r²SCAN+rVV10 run on Ba₂YInSe₅ (space group Cmc2₁, #36) finished: shear modulus G = 23 GPa, Young's modulus = 58 GPa
DFT (r2SCAN) run on Sr₂GeO₄ (space group P2₁/c, #14) finished: shear modulus G = 43 GPa, Young's modulus = 111 GPa
r²SCAN+rVV10 run on Ag₂AlBSe₄ (space group I-4, #82) finished: shear modulus G = 11 GPa, Young's modulus = 33 GPa
DFT (r2SCAN) run on V3MoO6 (space group R3) finished: shear modulus G = 88 GPa, Young's modulus = 232 GPa
r²SCAN+rVV10 run on PbSe₃ (space group P2₁/m, #11) finished: shear modulus G = 11 GPa, Young's modulus = 29 GPa
DFT (r2SCAN) run on Rb2Zn5As4 (space group Cmcm) finished: shear modulus G = 32 GPa, Young's modulus = 79 GPa
DFT (r2SCAN) run on Y₂InSn₃ (space group Cmmm, #65) finished: shear modulus G = 30 GPa, Young's modulus = 77 GPa
DFT (r2SCAN) run on Lu₅Ge₃ (space group P6₃/mcm, #193) finished: shear modulus G = 65 GPa, Young's modulus = 155 GPa